| compound | symmetry | system | functional | remark | result |
|---|---|---|---|---|---|
| Ta2Co3Cu | R-3m | +2.25% shear strain between [0001] and [1-100] | GGA-PBEsol | - | DOS near E_F (about ±0.2 eV) 1.048 states/eV per atom; strain energy 2.010 meV per atom; shearing stress (τ) 2.341 GPa |
| triclinic In₂SnSe₅ | P1, No. 1 | - | GGA-PBEsol | - | incompressibility 16 GPa |
| Ta3W2Cu | P4/mmm | - | SevenNet-l3i5 (machine-learned potential) | - | wavenumber of the lowest-lying optical phonon at the Brillouin zone centre (negative if imaginary) 72.55 cm^-1 |
| trigonal BaMg₂SbBi | P3m1, No. 156 | - | GGA-PBEsol | - | θ_D from the mean sound velocity 221.0 K |
| BaAg5 | P6/mmm | - | r²SCAN | - | resistivity ρ at 300 K 21.8 μΩ·cm |
| Cd4Zn3S5Te2 | R3m | +1% biaxial strain in the (0001) plane | HSE | - | cell volume per atom 25.9 A^3/atom |
| Mo6GeSi | Pm-3 | - | GGA-PBEsol | without LO-TO splitting | maximum zone-center phonon frequency (no LO-TO splitting) 322 cm^-1 |
| LaRu2B2 | I4/mmm | - | PET-OMAD-S (machine-learned potential) | doubtful: the cell is unstable against strain in DFT | Voigt–Reuss–Hill shear modulus 39.90 GPa; VRH-averaged elastic modulus E 105.0 GPa; C11 153.0 GPa; C12 60.01 GPa; C13 70.19 GPa; C33 149.9 GPa |
| In2BNP2 | Cm | - | r2SCAN+D4 | doubtful: it includes the strain energy of another functional's geometry | heat of formation -0.19 eV/atom |
| tetragonal KNaLiVTe₄ | I4̄, No. 82 | - | DFT-LDA | - | calculated bandgap energy 0.24 eV |
| trigonal AcHgO₆I | P312, No. 149 | biaxially strained by +1.5% in the (0001) plane | GGA-PBEsol | - | strain energy 4.370 meV per atom; average in-plane stress (tensile positive) 2.998 GPa |
| tetragonal TaAgGa | P4/nmm, No. 129 | - | r²SCAN | - | heat of formation 0.01 eV/atom |